DFT results

## substitutional Ir at a site 4.6 Å below the Mo(100) surface
rev-vdW-DF2 results
remark: this method missed its lab check on pure metals
substitution energy (Ir taken from solid Ir, Mo returned to solid Mo): 0.06 eV

## α-Al2O3 (space group R-3c), C on Al's site next to Mg on Al's site, charge +3, spin 3/2, about C1 symmetry, nucleus: O with 3 Al at 1.88 to 2.02 Å, with the most spin
HSE06 results
remark: the ground state is unsure
isotropic ¹⁷O hyperfine coupling a: -18.6 MHz
axial ¹⁷O hyperfine coupling b (A∥ = a + 2b): -39.6 MHz
quadrupole coupling eQVzz/h of ¹⁷O: -12.0 MHz
field-gradient asymmetry η: 0.17
net spin on the atom (in its Voronoi cell): 0.776 electrons
net s spin on the atom (in its PAW sphere): 0.013 electrons

## Co atom dissolved interstitially in amorphous Ta₃N₅, charge state q = +3, lowest-energy site per supercell, averaged over supercells
r²SCAN results
remark: this method missed its lab check; a learned potential made the glass
distance from Co to its nearest atom: 1.92 Å

## reaction Ru(C6H6)(chd)* + O* → Ru(cyclo[CCHCHCHCHCH])(chd)* + OH* on Ru(10-11), chd: 1,3-cyclohexadiene
harmonic transition-state theory on r²SCAN+rVV10//rev-vdW-DF2 results
remark: the same calculation in rev-vdW-DF2 missed its lab check on barriers
log10 of the forward rate constant in s⁻¹ (200 °C, per site at unit coverages): -0.2
log10 of the forward rate constant in s⁻¹ (300 °C, per site at unit coverages): 2.1
log10 of the forward rate constant in s⁻¹ (400 °C, per site at unit coverages): 3.8

## reaction iPr-amd* → CH3CH(CH3)NC(CH2)NCH(CH3)CH3* + H* on Co/Si-terminated CoSi2(110), iPr-amd: N,N'-diisopropylacetamidinate
RPBE//rev-vdW-DF2 results
activation barrier from the adsorbed reactant: 1.54 eV

## SiO₂ on the (110) surface of Si₀.₇₅Ge₀.₂₅ constrained in plane to the silicon lattice, Si atom (bonded to 3 Si at 2.35 to 2.37 Å; 0.0 Å from the defect's centre; 0.6 Å into the Si0.75Ge0.25 from the interface) at a Si dangling bond (backed by three Si, a centre of the Pb family) (charge -1; 0.6 Å into the Si0.75Ge0.25 from the interface) in a stack
r²SCAN ΔSCF on HSE06 geometries results
remark: atoms' shifts narrowly missed their lab check; one small model of the interface; the frozen core made Si's shifts 12% too large in test molecules
core-level Si 2p binding-energy shift (relative to the mean line inside the Si0.75Ge0.25 without the defect): -1.49 eV

## an O vacancy in amorphous Ga-Zn oxide (Ga:Zn = 1:1), mean over sites
HSE06 + transition-state theory with r²SCAN prefactors results
remark: a learned potential made the glass; not checked against measurements
log10 of the lowest-barrier hop's rate per second (charge +2, the vacancy moves, at 100 °C): 2.2

## B1-phase ZnO with Na occupying 25% and Y occupying 25% of cation sites, fully relaxed Zn₂₄Na₁₂Y₁₂O₄₈ supercell, one special quasi-random structure
r²SCAN+rVV10 results
effective coordination number of Zn: 4.8
mean bond length of Zn: 2.104 Å
effective coordination number of Y: 5.9
mean bond length of Y: 2.254 Å
effective coordination number of Na: 5.6
mean bond length of Na: 2.365 Å

## surface reaction SiH₂I₂_ad → SiHI₂_ad + H_ad on Si-terminated WSi₂(112) (tetragonal phase) in the presence of 6.4 coadsorbed Br per nm², supercell area of 1.24 nm²
RPBE//rev-vdW-DF2 results
remark: the surface itself rearranges; the layer has a lower arrangement that the search missed; the layer rearranges into a higher form than its reference, and a lower one may exist; the reactant is unbound in this method, so this means little
activation barrier from the adsorbed reactant: 2.85 eV

## cubic CuPd (space group Pm3̄m), under uniaxial tension along [100], all other stress components relaxed
r²SCAN results
true tensile stress (at 1% tensile strain): 0.54 GPa
true tensile stress (at 2.5% tensile strain): 1.14 GPa

## polar Pca2₁ Hf₀.₇₅Zr₀.₂₅O₂ containing Ca on 3.12% of cation sites together with compensating O-site vacancies on 1.56% of O sites, fully relaxed Hf₂₃Zr₈CaO₆₃ supercell, one special quasi-random structure
GGA-PBEsol results
remark: not checked against measurements
mean optical permittivity: 5.16

## surface step MoI₄* + Si* → MoI₃* + SiI* on the Si-terminated Mo₃Si(110) surface carrying 17.7 preadsorbed Si per nm², supercell area of 1.35 nm²
optB88-vdW//rev-vdW-DF2 results
remark: the same calculation in rev-vdW-DF2 missed its lab check on clean surfaces' barriers; the surface itself rearranges; the search may have missed a lower arrangement of the layer; the path may rise further; only an estimate, as no saddle converged
activation barrier from the separately adsorbed reactants: 0.68 eV
reverse activation barrier from the separately adsorbed products: 1.91 eV

## Al(CH₂CHCH₂)(CH₃)₂* → Al(CH₂CHCH₂)(CH₃)* + CH₃* on Al-terminated NiAl(100)
rev-vdW-DF2 results
Al-C distance in the transition state (breaking bond): 2.69 Å
magnitude of the transition state's imaginary frequency (rigid slab): 73 cm-1
net Bader charge on the adsorbate in the transition state: -1.91 e
zero-point correction to the forward barrier: -0.01 eV

## monoclinic zirconium(IV) oxide, Si_{Zr}, uncharged defect, silicon relaxed away from the ideal site
HSE06 results
distance from Si to O (the 7th nearest O among the neighbors of Si and of its starting site): 2.96 Å
stretching force constant between Si and O (the 7th nearest O among the neighbors of Si and of its starting site): -1.4 eV/Å²

## θ_O = 0.5 ML on W(110), threefold hollow sites, (2×1), band of the rock of CH3 bonded to Si (mixed with the antisymmetric Si-C stretch of CH3 bonded to Si; the 3rd highest in wavenumber of 3 such; 3 modes per cell) at the reacting site after the step SiMe3(NMe2) → SiMe3* + NMe2*, 1.1 nm² surface cell
r²SCAN+rVV10 results
remark: the product may have lower forms
share of the named motion in the band: 68 %

## (0001) surface of AlN with three fluorine atoms for every four outermost aluminum atoms, N atom (bonded to H and 2 C, and to Al of the surface; donating 2 H bonds to F) of intact adsorbed HNMe2, 1.00 nm⁻² coverage
r²SCAN ΔSCF on r²SCAN+rVV10 geometries results
remark: its lab check passed, but had no case like this; the slab has an unscreened polarization field; the slab's own field lowers the top's lines by roughly 0.55 eV against the substrate's; a bond of the surface opens
core-level N 1s binding energy (from the vacuum level of the adsorbate-free surface, calibrated to one measured line): 406.17 eV
core-level N 1s binding-energy shift (relative to the substrate's own line): 2.84 eV
initial-state part of the N 1s shift (relative to the substrate's own line): 1.84 eV